Simulation summary

Task: estimate the HSE06 ΔSCF on r2SCAN+rVV10 geometries result for a surface Ga atom (bonded to 4 O, and to O of the adsorbate; 2.6 Å below the adsorbate-free surface's top heavy atom) beside intact adsorbed H2O on amorphous InGaZnO4 with 6.9 OH per nm² (coverage 0.86 per nm²) (remark: its lab check passed, but had no case like this; one small patch, and a learned potential made the glass; the surface is metastable, as it has a lower form).
Answer: ΔE_B(Ga 2p3/2) relative to the substrate line 0.55 eV